Simulation summary

We ran optB88-vdW//rev-vdW-DF2 on decomposition of CH₄* to CH₃* + H* on Co/Si-terminated CoSi(100) preloaded with 6.8 CH₃/nm² (A = 1.17 nm²) (remark: not checked against measurements; the layer rearranges into a higher form than its reference, and a lower one may exist) and found that its reaction energy (each species adsorbed separately) is 0.89 eV. We ran RPBE//rev-vdW-DF2 on the reaction SiN(CH3)2* + H* → HN(CH3)2* + Si* on Si-terminated ZrSi2(021) (axes c < a < b) (remark: not checked against measurements) and found that its reaction energy (each species adsorbed separately) is 0.79 eV. We ran rev-vdW-DF2 on CHCHCHCHCHCO(a) → CHCHCHCHCH(a) + CO(a) on the rhodium (100) surface (remark: not checked against measurements) and found that its reaction energy (each species adsorbed separately) is -0.43 eV. We ran r2SCAN on r2SCAN+rVV10 geometries on the reaction Hf-O + H2O → Hf-OH + H-O of one molecule with one Hf-O bond in amorphous La2Hf2O7 (lowest found in a search over such bonds) (remark: the same calculation in r2SCAN+rVV10 missed its lab check on reaction energies; a learned potential made the glass; the search is unsure in glasses with a metal; may be too high, as the bonds picked for it gave no value; the attacked bond doesn't fully break; the energy may include a settling of the glass) and found that its reaction energy (from the free gas and the empty glass, negative if favourable) is -0.34 eV. We ran rev-vdW-DF2 on CH₃CH₂OH* → CH₃CHOH* + H* on Ru(0001) already carrying 9.8 × 10¹⁴ O adatoms/cm² (A = 1.02 nm²) (remark: not checked against measurements) and found that its reaction energy (each species adsorbed separately) is 0.78 eV. We ran rev-vdW-DF2 on the H-elimination step cyclo[CH₂CH₂CH₂CH₂CH]* → cyclo[CH₂CH₂CH₂CHCH]* + H* on a HfN(100) slab with Hf/N termination (remark: not checked against measurements) and found that its reaction energy (each species adsorbed separately) is 0.19 eV. We ran r2SCAN+rVV10//rev-vdW-DF2 on the reaction Sc(cyclo[C(CH2)CHCHCHCH])* → Sc* + cyclo[C(CH2)CHCHCHCH]* on Sc/Si-terminated ScSi(010) (axes c < a < b) (remark: this method puts whole depositions too far uphill) and found that its reaction energy (each species adsorbed separately) is 1.26 eV. When the reaction CH3* → CH2* + H* (decomposition of an adsorbed fragment; the group's H moves to a surface Ga atom that is two bonds from its site, and its C atom bonds to a surface As atom that is bonded to its site) at two bonded surface atoms (Ga-CH3 and As-H) on otherwise clean GaAs(110) surface (surface supercell of 1.35 nm²) is calculated with rev-vdW-DF2//r2SCAN+rVV10 (remark: not checked against measurements), the reaction energy is 1.31 eV.